We ran MACE-MPA-0 (machine-learned potential) on N1 Nb3 Si1 [Cmcm] and found that its bulk modulus B0 is 235 GPa. We ran PBEsol on a neutral Si-on-Ge antisite in TaWGe2Si2 [P4/mmm] (24-atom cell) and found that its D(E) averaged from about 0.4 eV below to about 0.4 eV above EF is 0.247 states/eV per atom. When S3 Se2 Te2 Zn7 [Imm2] is calculated with Stillinger-Weber (force field), the bulk modulus B0 is 88 GPa. When V_Cu^0 in Ba4 Cu1 Mg2 Rh1 [P-6m2] (32-atom supercell) is calculated with r2SCAN, the avg. 1NN radial relaxation around the defect (+ outward, − inward) is -0.158 Å and the max. displacement of host atoms is 0.158 Å. We ran PET-OMAD-S (machine-learned potential) on ordered ScTiSi0.5Ge0.5 [Imma] and found that its S-wave velocity of the polycrystalline material is 3.504 km s⁻¹ and its Debye temperature from elastic wave velocities is 444.0 K. We ran PBEsol on the (110) surface of Ti3MoGa2 [P4/mmm] (4.5 Å film) and found that its surface formation energy is 2.10 J m⁻². When Mn3Rh2Se8 [C2/m] is calculated with PBEsol+DMFT (remark: not the ground state), the largest paramagnetic-state d-shell local moment at long times is 4.382 μ_B and the maximum equal-time d-shell moment is 4.438 μ_B. When ordered Mg0.25Cd0.75S0.5Te0.5(010) surface [Cm] (4.3 Å thick) is calculated with HSE06, the VBM depth below vacuum is 6.34 eV.